{"formula": "Mo₂WSeS₅", "case": "2D sheet", "xc": "Stillinger-Weber (force field)", "remark": "doubtful: the cell and its end members may not have kept one structure", "mixing energy relative to isostructural Mo₃SeS₅ and W₃SeS₅ sheets [meV/atom]": 0.078}